{"compound": "monoclinic RbPb₂I₄Br", "space_group": "C2/m", "method": "vdW-DF3-opt2", "V/N [A^3/atom]": 37.1}
{"compound": "α-gallium(III) nitride", "method": "DFT (r2SCAN)", "volumetric mass density [g/cm^3]": 6.11, "formation energy with respect to competing phases [meV per atom]": -646, "E_coh per atom [eV atom⁻¹]": 4.47, "measured": "density 6.1 g/cm³ (wurtzite, 300 K), cohesive energy 4.53 eV per atom (wurtzite)"}